PET-OMat-S (machine-learned potential) run on HfVSi₂ (R-3m, no. 166) finished: C11 = 204.7 GPa, C12 = 165.6 GPa, C13 = 80.95 GPa, C33 = 209.1 GPa, C44 = 63.87 GPa
optB88-vdW run on sodium oxide (Pn-3m, no. 224), on the lattice of Ag2O finished: C11 = 40.42 GPa, C12 = 56.49 GPa, C44 = 9.35 GPa
SCAN run on CsNaSe (F-43m, no. 216) (remark: doubtful: the cell is unstable against strain in DFT) finished: C11 = 27.43 GPa, C12 = 11.19 GPa, C44 = -11.28 GPa
PET-OMat-S (machine-learned potential) run on SrIn₂Si₂ (I4/mmm, no. 139) finished: C11 = 48.50 GPa, C12 = 53.38 GPa, C13 = 40.79 GPa, C33 = 54.04 GPa, C44 = 1.74 GPa